| formula | symmetry | method | remark | ω_max(Γ) [cm^-1] |
|---|---|---|---|---|
| Ni₂Fe | No. 139 | PBE | without LO-TO splitting | 279 |